DFT results

According to r2SCAN+rVV10, the ligand transfer F* + SiBr4 → Br* + SiFBr3, which hands Br to a top Hf atom (originally bonded to 5 F and 1 O) on a-HfO2 with an areal fluorine density of 6.7×10¹⁴ cm⁻² (A = 1.19 nm² per surface cell) (remark: not checked against measurements; one patch of a glass that a learned potential made; the surface is metastable, as it has a lower form) has an E_ads of the reactant prior to reaction (more negative = stronger binding) of -0.79 eV, a reaction energy from the separated reactants to the separated products of -0.30 eV, a ΔE from separated reactants to adsorbed products, prior to desorption of -0.89 eV and an energy to desorb the gaseous product of 0.59 eV.
According to rev-vdW-DF2//r2SCAN+rVV10, the reaction H2(g) → H* + H* (dissociative adsorption) at the two atoms of one dimer (bare As and bare As) on clean GaAs(001)-c(4×4)β (the dimer is the middle one of its block, 1.28 nm² cell) (remark: not checked against measurements) has an adsorption energy before reaction, E(adsorbed) − E(separated) of -0.03 eV.
At the r2SCAN+rVV10 level, the etch step (*O)SiF3 + CH2F2(g) → *OCH2F + SiF4(g) (CH2F2 breaking the last Si-O back bond; once the site has reacted with 2 HF) on α-cristobalite SiO2(101) with 4.9 single silanols per nm² (1.63 nm² cell) (remark: not checked against measurements) shows an E_ads = E(surface + reactant) − E(surface) − E(reactant) of -0.44 eV, a reaction energy from separated reactants to separated products of -0.02 eV, a reaction energy ΔE at the most favourable site found (isolated reactants to isolated products) of -0.12 eV, a reaction energy before product desorption (relative to isolated reactants) of -0.56 eV and an E_des of the gaseous product of 0.54 eV.
According to RPBE//r2SCAN+rVV10, the reaction HfCl4 → HfCl3* + Cl* (dissociative adsorption) on bare rutile SnO2(110) (lateral cell area of 1.29 nm²) (remark: not checked against measurements; sensitive to the slab's thickness) has an adsorption energy before reaction, E(adsorbed) − E(separated) of -0.97 eV and a product energy referenced to the separated reactants of -1.63 eV.
At the r2SCAN+rVV10 level, the reaction Si-H* + SiMe3(OMe) → Si-SiMe3* + MeOH (ligand exchange on a hydrogen-ended surface) on Si(100)-(2×1):H, one H per surface dimer atom (lateral cell area of 1.18 nm²) (remark: not checked against measurements) shows an adsorption energy before reaction, E(adsorbed) − E(separated) of -0.34 eV, a reaction energy from separated reactants to separated products of 0.67 eV, an energy of the adsorbed products relative to the separated reactants, before desorption of 0.39 eV and a desorption energy of the volatile product of 0.28 eV.
According to rev-vdW-DF2//r2SCAN+rVV10, the reaction N-AlEt2* + NH3 → N-AlEt(NH2)* + C2H6 (co-reactant's ligand exchange; following N-H* + AlEt3 → N-AlEt2* + C2H6; the grafted Al is bonded to one N and two NH2 of the surface) on β-Si3N4(0001) surface with 6.0 NH2/nm² and 6.0 NH/nm² (lateral cell area of 1.50 nm²) (remark: not checked against measurements) has an adsorption energy before reaction, E(adsorbed) − E(separated) of -0.31 eV, a reaction energy from separated reactants to separated products of -0.97 eV, a reaction energy ΔE, separated reactants → separated products, at the most favorable site found of -1.21 eV, an energy of the adsorbed products relative to the separated reactants, before desorption of -1.18 eV and a desorption energy of the volatile product of 0.21 eV.
According to HSE06-D3(BJ)//r2SCAN+rVV10 with a ωB97M-V cluster correction, the etch step (*Ge)(*GeH)(*Si)Si(OH) + HF(g) → (*Ge)(*GeH)SiF(OH) + *SiH (HF breaking the Si-Si back bond) on dimerized Si0.5Ge0.5(100) with OH at the Si end and H at the Ge end of each dimer, on alternating sides of the row (1.22 nm² surface cell, reaction at Si breaking its 2.36 Å bond, initial-state bond distances 1.66 Å (O), 2.36 Å (Si), 2.40 Å (Ge) and 2.47 Å (Ge)) (remark: not checked against measurements; one random arrangement of the alloy) has an E_ads = E(surface + reactant) − E(surface) − E(reactant) of -0.68 eV and a relative energy of the product (separated reactants = 0) of -1.07 eV.
According to RPBE//r2SCAN+rVV10, the reaction N-AlMe(OiPr)* + H → N-Al(OiPr)(CH2)* + H2 (hydrogen abstraction by a radical; following N-H* + AlMe2(OiPr) → N-AlMe(OiPr)* + CH4; the grafted Al is bonded to one N and one NH2 of the surface) on AlN(10-10) with adsorbed NH2 (one per top Al) and H (one per top N) (lateral cell area of 0.93 nm²) (remark: not checked against measurements) has an adsorption energy before reaction, E(adsorbed) − E(separated) of -0.03 eV, a reaction energy from separated reactants to separated products of -0.31 eV, an energy of the adsorbed products relative to the separated reactants, before desorption of -0.29 eV and a desorption energy of the volatile product of -0.02 eV.
According to HSE06-D3(BJ)//r2SCAN+rVV10 with a ωB97M-V cluster correction, the reaction SiH3CH3(g) → SiH2CH3* + H* (dissociative adsorption) at two bonded surface atoms (bare Ge and bare Ge) on otherwise H-terminated Ge(110) (lateral cell area of 1.36 nm²) (remark: not checked against measurements) has an adsorption energy before reaction, E(adsorbed) − E(separated) of -0.49 eV and a product energy referenced to the separated reactants of -1.76 eV.
According to RPBE//r2SCAN+rVV10, the etch step CH3F(g) → CH3 (on 3 Co) + F (on 3 Co) (CH3F breaking its C-F bond) on bare Co(0001) surface (A = 0.84 nm² per surface cell) (remark: not checked against measurements) has an E_ads of the reactant prior to reaction (more negative = stronger binding) of 0.21 eV and an energy of reaction, separated reactants to product of -0.56 eV.
According to HSE06-D3(BJ)//r2SCAN+rVV10, the reaction O-H* + InCl3 → O-InCl2* + HCl (first ligand exchange) on hydroxylated β-Ga2O3(010) with 5.8 terminal and 5.8 bridging OH/nm² (lateral cell area of 1.37 nm²) (remark: not checked against measurements) has an adsorption energy before reaction, E(adsorbed) − E(separated) of -2.20 eV, a reaction energy from separated reactants to separated products of 0.08 eV and a reaction energy ΔE, separated reactants → separated products, at the most favorable site found of -1.56 eV.
According to rev-vdW-DF2//r2SCAN+rVV10, the reaction SiH4(g) → SiH3* + H* (dissociative adsorption) at the two atoms of one dimer (bare Si and bare Si) on clean Si0.25Ge0.75(001)-2×1 (2.51 nm² cell) (remark: not checked against measurements; one random arrangement of the alloy) has an adsorption energy before reaction, E(adsorbed) − E(separated) of -0.27 eV and a product energy referenced to the separated reactants of -1.91 eV.
According to rev-vdW-DF2//r2SCAN+rVV10, the reaction O-SiMe3* + Al2Me6 → O-Al2Me5* + SiMe4 (inhibitor's displacement; following O-H* + SiMe3(NMe2) → O-SiMe3* + HNMe2; the grafted Si is bonded to one O of the surface) on hydroxylated α-Al2O3(0001), with 15.3 bridging OH per nm² (1.37 nm² cell) (remark: not checked against measurements) has an adsorption energy before reaction, E(adsorbed) − E(separated) of -0.67 eV and a reaction energy ΔE, separated reactants → separated products, at the most favorable site found of -1.05 eV.
According to RPBE//r2SCAN+rVV10, the reaction H(g) + H* → H2(g) (abstraction by a radical) at a surface C atom on H-covered diamond(111) (lateral cell area of 0.88 nm²) (remark: not checked against measurements) has an adsorption energy before reaction, E(adsorbed) − E(separated) of 0.07 eV, a reaction energy from separated reactants to separated products of -0.36 eV, an energy of the adsorbed products relative to the separated reactants, before desorption of -0.33 eV and a desorption energy of the volatile product of -0.03 eV.
At the r2SCAN+rVV10 level, the ligand transfer F* + Hacac → acac* + HF, which hands acac to a top Zr atom (originally bonded to 5 F and 3 O) on fluorine-terminated m-ZrO2(-111) with a F surface density of 18.0 nm⁻² (A = 1.33 nm² per surface cell) (remark: not checked against measurements; the starting site has a lower form; the surface is metastable, as it has a lower form) shows an E_ads of the reactant prior to reaction (more negative = stronger binding) of -1.31 eV and an overall reaction energy for the lowest-energy surface structure found, separated reactants to separated products of -0.45 eV.
According to ωB97M-V//r2SCAN+rVV10, the reaction PH3(g) → PH2* + H* (dissociative adsorption) at two neighbouring atoms of a step's edge (bare C and bare C) on 4H-SiC(0001) with bilayer-height steps and H termination away from the reaction site (lateral cell area of 2.62 nm²) (remark: not checked against measurements) has an adsorption energy before reaction, E(adsorbed) − E(separated) of -1.80 eV and a product energy referenced to the separated reactants of -3.93 eV.
According to r2SCAN+rVV10, the reaction O-Ti(OiPr)3* + H2O → O-Ti(OH)(OiPr)2* + iPrOH (co-reactant's ligand exchange; following O-H* + Ti(OiPr)4 → O-Ti(OiPr)3* + iPrOH; the grafted Ti is bonded to one O and one OH of the surface) on non-crystalline InGaZnO4 with 6.9 surface OH per nm² (lateral cell area of 1.16 nm²) (remark: not checked against measurements; one patch of a glass that a learned potential made) has an adsorption energy before reaction, E(adsorbed) − E(separated) of -0.99 eV, a reaction energy from separated reactants to separated products of 0.13 eV, a reaction energy ΔE, separated reactants → separated products, at the most favorable site found of 0.06 eV, an energy of the adsorbed products relative to the separated reactants, before desorption of -0.46 eV and a desorption energy of the volatile product of 0.59 eV.
According to HSE06-D3(BJ)//r2SCAN+rVV10, the ligand transfer Cl* + HCOOH → HCOO* + HCl, which hands HCOO to a top Co atom (originally bonded to 5 Cl) on CoCl2(10-14) slab (A = 1.49 nm² per surface cell) (remark: not checked against measurements) has an E_ads of the reactant prior to reaction (more negative = stronger binding) of -0.82 eV, a reaction energy from the separated reactants to the separated products of 0.47 eV, a ΔE from separated reactants to adsorbed products, prior to desorption of 0.19 eV and an energy to desorb the gaseous product of 0.28 eV.
At the rev-vdW-DF2//r2SCAN+rVV10 level, the ligand transfer O* + NbF5 → O-NbF4* + F*, which hands F to a top Cu atom (originally bonded to 3 O) on bare CuO(111) (1.39 nm² cell) (remark: not checked against measurements; its electronic state is in doubt; r2SCAN+rVV10 distorts this crystal's cell) shows an E_ads of the reactant prior to reaction (more negative = stronger binding) of -1.42 eV and an energy of reaction, separated reactants to product of -1.02 eV.
At the r2SCAN+rVV10 level, the etch step *PH + HBr(g) → Br (on 2 In) + *PH-H (HBr splitting its H-Br bond) on InP(100)-(2×2), ending in P dimers with one H each (A = 1.39 nm² per surface cell) (remark: not checked against measurements) shows an E_ads of the reactant prior to reaction (more negative = stronger binding) of -0.48 eV and an energy of reaction, separated reactants to product of -1.25 eV.